Simulation summary

We ran ωB97X-D3(BJ) on the gas-phase Ru(C$_{6}$H$_{6}$)···Si(NH$_{2}$)$_{4}$ prereaction complex leading to RuH(NHSi(NH$_{2}$)$_{3}$)(C$_{6}$H$_{6}$) (triplet; second reactant: a molecular model of an amino group; surface modeled: silicon nitride) and found that its Hirshfeld charge of the first reactant fragment is -0.11 e and its summed atomic spin populations Σρ_spin of the reactant 1 fragment is 1.92.
We ran harmonic transition-state theory on optB88-vdW//rev-vdW-DF2 on the reaction Ru(hfac)2(CO)* → Ru(hfac)(CO)* + hfac* on Ru(0001) (hfac: hexafluoroacetylacetonate) (remark: the same calculation in rev-vdW-DF2 missed its lab check on barriers; the saddle has no imaginary mode on a rigid slab) and found that its log10(k$_{1}$/s⁻¹), forward step, T = 200 °C is 3.0, its log10(k$_{1}$/s⁻¹), forward step, T = 300 °C is 4.9, its log10(k$_{1}$/s⁻¹), forward step, T = 400 °C is 6.1 and its log10 k$_{b}$ (s⁻¹ per site, unit coverages) at 300 °C is 4.3.
We ran DFT-LDA on a perovskite SrHfO$_{3}$ supercell of 8 formula units with 1 O replaced by N and another 1 by F (lowest arrangement found, stress-free, space group P1, pseudocubic axes a ≤ b ≤ c) (remark: the same calculation in r2SCAN+rVV10 missed its lab check) and found that its soft phonon frequency for polarization along a is 196 cm^-1, its soft-mode wavenumber along b is 247 cm^-1, its frequency of the soft mode polarized along c is 247 cm^-1, its fraction of the a-axis ionic permittivity due to the soft mode is 0.18, its soft-mode fraction of the ionic dielectric constant along b is 0.09 and its fraction of the c-axis ionic permittivity due to the soft mode is 0.11.
We ran LAK on r2SCAN geometries on Si (Fd-3m) with As on 0.781% of the Si sites (3.9×10²⁰ cm⁻³) (periodic array of neutral dopants, at the undoped r2SCAN lattice, no spin-orbit coupling) (remark: the same calculation in HSE06 missed its lab check) and found that its rigid-band conductivity effective mass of the pure host at the same free-electron density is 0.341 m0 and its unscreened Drude plasma frequency of the pure host with equivalent rigid-band electron doping is 1.25 eV.
When the gas-phase dissociative electron attachment e⁻ + Ta(NEtMe)2 → Ta(NEtMe)⁻ + NEtMe is calculated with PBE0-D3(BJ)//ωB97X-D3(BJ) (remark: not checked against measurements), the thermochemical threshold E$_{th}$(0 K) is 3.62 eV.
We ran transition-state theory on rev-vdW-DF2//r2SCAN+rVV10 on Hf(NO3)4 adsorbed on Cu2O(100) with 5.6 bridging OH per nm² (a model of copper's native oxide) (1.43 nm² cell) (remark: not checked against measurements) and found that its k$_{B}$ T² d ln k$_{des}$/dT for molecular desorption at 250 °C is 1.31 eV, its log10 of the rate constant for non-dissociative desorption in s⁻¹ at 150 °C is 4.0, its log10 of the rate constant for non-dissociative desorption in s⁻¹ at 250 °C is 7.0, its log10 of the rate constant for non-dissociative desorption in s⁻¹ at 350 °C is 9.0 and its log10 of the rate constant for non-dissociative desorption in s⁻¹ at 450 °C is 10.4.
We ran LAK ΔSCF on r2SCAN geometries on a Si atom (bonded to 2 O at 1.63 to 1.73 Å, 1 C at 1.74 Å and 1 N at 1.83 Å; bonded to the added C; 1.9 Å into the amorphous SiO2 from the electrode's outer plane) at C on O's site (2.7 Å into the amorphous SiO2 from the electrode's outer plane) in a stack of TiN(001)/amorphous SiO$_{2}$/TiN(001) with an excess of 1.7 O atoms nm⁻² (remark: atoms' shifts narrowly missed their lab check; one small model of the interface; atoms move off their sites; the frozen core made Si's shifts 12% too large in test molecules) and found that its defect-induced shift in the Si 2p binding energy of the same atom is -1.45 eV.
We ran transition-state theory on optB88-vdW//r2SCAN+rVV10 on bis(cyclopentadienyl)dimethylhafnium adsorbed on AlN(0001) with 75% of the surface Al atoms bearing NH$_{2}$ and 25% bearing NH$_{3}$ (1.00 nm² cell, gas at 10 Pa) (remark: not checked against measurements; the polar slab has an unscreened field) and found that its log10 θ$_{eq}$ of the intact molecule at 250 °C, neglecting reactions is -6.2.
We ran scalar-relativistic PBE0 on the isolated neutral N–O diatomic system (lowest electronic state found, relative to the separate atoms) (remark: not checked against measurements) and found that its interatomic potential at 0.05 Å is 11574.6 eV, its interatomic potential at 0.07 Å is 7407.9 eV, its interatomic potential at 0.1 Å is 4437.8 eV, its interatomic potential at 0.125 Å is 3122.1 eV, its interatomic potential at 0.15 Å is 2289.6 eV and its interatomic potential at 0.2 Å is 1344.6 eV.
We ran HSE on Si on N's site in wurtzite GaN (P63mc) (in its lowest form at each charge) (remark: not checked against measurements) and found that its formation energy change ΔE$_{form}$ of the defect in charge state 0 for a -1.5% hydrostatic change in cell volume is 328 meV, its formation energy change ΔE$_{form}$ of the defect in charge state 0 for a +1.5% hydrostatic change in cell volume is -320 meV, its change in defect formation energy at -2% biaxial strain in the (001) plane for charge state 0 is 535 meV, its change in defect formation energy at +2% biaxial strain in the (001) plane for charge state 0 is -692 meV, its change in defect formation energy at -1% strain under uniaxial stress along [100] for charge state 0, most favorable orientation is 38 meV and its change in defect formation energy at +1% strain under uniaxial stress along [100] for charge state 0, most favorable orientation is -136 meV.
We ran r2SCAN+rVV10//rev-vdW-DF2 on the reaction H2* → 2 H* on Al/Sc-terminated Al3Sc(111) precovered with 13.8 N per nm² (1.16 nm² cell) (remark: not checked against measurements; the surface itself rearranges; the layer rearranges into a lower form than its reference; the layer is metastable) and found that its reaction energy with each species adsorbed separately is -1.91 eV.
We ran a mean-field microkinetic model on RPBE//rev-vdW-DF2 (worse than guessing on published processes) on thermal AB-cycle ALD of Mo$_{3}$Si (A = MoF$_{6}$, B = SiH$_{4}$) on Si-terminated Mo$_{3}$Si(110) (doses: 10 Pa for 2 s then 100 Pa for 10 s, with 5 s purges) (remark: this model missed its lab check; some by-products' volatility is assumed; saturation is unsure, as dense layers rebuild the surface; no growth of Mo3Si; that may be false, as this functional puts deposition too far uphill) and found that its net number of Mo atoms deposited per unit area per cycle at 100 °C is 0.025 atoms/nm² and its net number of Si atoms deposited per unit area per cycle at 100 °C is 0.049 atoms/nm².